Calculated properties

formula  space group  system  method  DOS within ~0.2 eV of E_F [states/eV per atom]
Ru5Ir (10-10)  P-62m  16.2 Å thick layer  PBEsol  1.163
LaYAgCu  P4mm  (110) surface, 7.5 Å film  HISS  0.647